AlNbO4 (Cmmm) | DFT-HSE06 | bulk modulus K: 232 GPa
Sn3Si7 (Imm2) | DFT-PBEsol | bulk modulus K: 73 GPa
NbOsP (No. 216) | GAM | bulk modulus K: 215 GPa
BaInAl2Ge (No. 44) | DFT-PBEsol | bulk modulus K: 52 GPa
Mg2GeS4 (Fd-3m) | SevenNet-0+D3(BJ) (machine-learned potential) | bulk modulus K: 78 GPa
Rb2Li2OBr2 (I4/mmm) | MACE-MPA-0 (machine-learned potential) | bulk modulus K: 17 GPa
SnGeBi2Te5 (R3m) | rVV10 | bulk modulus K: 31 GPa
V2NbMoC3 (No. 160) | SevenNet-l3i5 (machine-learned potential) | bulk modulus K: 217 GPa
4H-SiC, at 5 GPa | PET-OMAD-S (machine-learned potential) | bulk modulus K: 233 GPa; vs experimental value: SiC (4H, P63mc) at ambient pressure: bulk modulus 220 GPa (300 K)
Sn2TiO4 (No. 164) | DFT-PBEsol | bulk modulus K: 78 GPa
Pt7Sn (No. 225) | GFN1-xTB (tight binding) | bulk modulus K: 206 GPa
Li2ZnI4 (No. 65) | DFT-PBEsol | bulk modulus K: 19 GPa
Mg2CoZn2Hg (No. 12) | PET-OMat-S (machine-learned potential) | bulk modulus K: 76 GPa
ScZr2Ga6 (No. 191) | PET-OMat-S (machine-learned potential) (remark: doubtful: it relaxed to a cell whose proportions differ from the given one's by over 8%) | bulk modulus K: 91 GPa
Ti2MoCu (No. 225) | PET-OMat-S (machine-learned potential) | bulk modulus K: 144 GPa
HgZn2S3 (No. 160) | DFT-PBEsol | bulk modulus K: 70 GPa